First-principles data

compound & symmetry & functional & remark & result \\
\hline
SrRh2SnSb & P4/nmm & DFT (r2SCAN) & - & theoretical band gap including spin-orbit coupling 0.00 eV \\
Tl₃Bi₂NpSe₆ & C2/m & r²SCAN+rVV10 & - & heat of formation -0.79 eV per atom \\
CdSbP & C2 & r²SCAN+rVV10 & - & heat of formation -0.05 eV per atom \\
CoInPaS₃ & Cmcm & DFT (r2SCAN) & - & saturation magnetization 0.084 T; P(EF) -100 % \\
RbTl2Al3F12 & R-3m & r²SCAN shifted to the HSE06 gap & - & E_onset (direct absorption, α = 1/μm) 6.86 eV; theoretical onset energy in excess of the band gap Eg 0.04 eV; E_onset (direct absorption, α = 10/μm) 6.86 eV; optical absorption coefficient for vertical transitions at a wavelength of 589 nm 0.00 per μm; ideal solar cell efficiency for a 0.5 μm thick absorber with direct absorption only 0.0 % \\
ZnIn₂Se₄ & P3m1 & r²SCAN+rVV10 & - & ab-plane hole mass 0.50 m_0 \\
CeThPu₂N₄ & P2/m & DFT (r2SCAN) & - & total magnetic moment per atom 0.00 μ_B/atom \\
La₂Cu₂O₅ & C2/m & r²SCAN+U & - & heat of formation -2.44 eV per atom \\
HfCoNiPt & Pmmm & DFT (r2SCAN) & - & Hf 5d electron count per atom (filled states) 3.1; occupied Hf 5d band centre relative to EF -3.53 eV; Co 3d electron count per atom (filled states) 7.9; occupied Co 3d band centre relative to EF -1.94 eV; Ni 3d electron count per atom (filled states) 8.8; occupied Ni 3d band centre relative to EF -2.18 eV \\
Cs₃Rh₂H₉ & P6₃/mmc & r²SCAN with spin–orbit coupling & - & spin splitting of the valence band 0.00 meV; valence-band spin-splitting constant 0.00 eV Å; spin-orbit-induced spin splitting in the conduction band 0.00 meV; conduction-band spin-splitting coefficient α 0.00 eV Å \\
C₃H₈NO₆PZn & P2₁/c & r²SCAN+rVV10 & - & effective hole mass parallel to b 11 m_0 \\
Ba2Ca2Rh & C2/m & r²SCAN+rVV10 & metallic, and in good metals electrons carry most of the heat & B/G 1.85; longitudinal wave speed cL 2.63 km/s; sound velocity vT (shear mode) 1.48 km/s; Debye-averaged speed of sound 1.64 km/s; ΘD 141 K; minimum lattice thermal conductivity 0.26 W m-1 K-1 \\
La₇AsS₅ & Cmcm & r²SCAN+rVV10 & - & La 5d projected DOS at the Fermi level (states/eV per La atom) 0.70; La 4f projected DOS at the Fermi level (states/eV per La atom) 0.13; As 4s projected DOS at the Fermi level (states/eV per As atom) 0.007; As 4p projected DOS at the Fermi level (states/eV per As atom) 0.072; S 3p projected DOS at the Fermi level (states/eV per S atom) 0.048 \\
Y₂AuB₂ & Cmmm & DFT (r2SCAN) & - & heat of formation -0.66 eV per atom \\
C₁₆H₁₁Cl₃O₅ & P1̄ & r²SCAN+rVV10 & - & Cl 3p electron count per atom (filled states) 5.1; occupied Cl 3p band center relative to the valence band maximum -3.23 eV \\
Ba₂Ag₄In₃Ga & P4̄m2 & DFT (r2SCAN) & - & intensity reflection coefficient at 450 nm 60 %; intensity reflection coefficient at 550 nm 68 %; intensity reflection coefficient at 633 nm 71 %; intensity reflection coefficient at 650 nm 71 % \\
Sc₅Ge₃C & P6₃/mcm & DFT (r2SCAN) & - & nearest-neighbour Sc–C distance 2.29 Å; nearest-neighbour Sc–Ge distance 2.83 Å \\
CaScZrPt₂ & I4̄m2 & DFT (r2SCAN) & - & C11 137 GPa; C12 83.2 GPa; C13 86.7 GPa; C33 143 GPa; C44 24.2 GPa; C66 45.8 GPa \\
TlCo₂SbCl₈ & C2/m & hybrid DFT (HSE06) & - & largest magnitude of the magnetisation integrated over one Co-centred atomic sphere 2.58 Bohr magnetons \\
NaGa(TeO₃)₂ & Pbca & r²SCAN with spin–orbit coupling & - & spin splitting of the valence band 0.00 meV; valence-band spin-splitting constant 0.00 eV Å; spin-orbit-induced spin splitting in the conduction band 0.00 meV; conduction-band spin-splitting coefficient α 0.00 eV Å \\
Cs₃PbCd₂Cl₉ & P3̄m1 & hybrid DFT (HSE06) & - & theoretical direct gap Eg^dir 4.24 eV; theoretical band gap including spin-orbit coupling 2.96 eV; theoretical SOC-corrected minimum direct gap 4.07 eV \\
tetragonal inverse spinel Mg₂SnO₄ & - & GW (G0W0 from r²SCAN) & - & theoretical direct gap Eg^dir 5.89 eV; VBM quasiparticle weight Z 0.79; CBM quasiparticle weight Z 0.85; theoretical band gap including spin-orbit coupling 5.79 eV; theoretical SOC-corrected minimum direct gap 5.89 eV \\
C₁₇H₁₂BrClN₂O & P1̄ & r²SCAN+rVV10 & - & conduction-band effective mass at 2° from the a axis 13 m_0; conduction-band effective mass at 5° to the b direction 23 m_0 \\
YMgPt2Ga4 & Amm2 & DFT (r2SCAN) & - & mean atomic volume 17.7 Å³ per atom \\